r2SCAN meta-GGA predicts that Pd6YCaB (#216) has a volume per atom of 16.0 Å³ per atom.

r2SCAN meta-GGA predicts that Ti2Mg3O7 (#2) has a G-modulus of 59 GPa and an elastic modulus (E) of 148 GPa.

r²SCAN+U predicts that the neutral point defect v_O in WAs2O7 (#1) has a change in net spin moment caused by a single vacancy of 0.00 Bohr magnetons.

optB86b-vdW predicts that Bi5SbO20N4 (#3) has a calculated band gap of 2.08 eV.

DD-r²SCANH gives CaLi2O2 (#194) an Eg^dir − Eg (DD-r2SCANH) of 0.14 eV.

r2SCAN meta-GGA gives NbZrSrBaO6 (#216) an enthalpy of formation of -3.31 eV/atom.

the study of a defect in HSE06 (with r²SCAN's lattice and size correction) gives the point defect H_i in CuAlTe2 (copper aluminium ditelluride) (#33) a donor level below the CBM (HSE06) of 1.71 eV, a HSE06 acceptor ionisation energy of the defect, measured from the top of the valence band of 0.51 eV, a deepest defect energy level above the VBM or below the CBM, whichever is closer (DFT-HSE06) of 0.51 eV and an E_f(H_i⁺, EF = E_VBM) from HSE06 referenced to H2(g) of 1.45 eV.

HSEsol predicts that AlZn2CsTe4 (#46) has an enthalpy of formation of -0.73 eV/atom.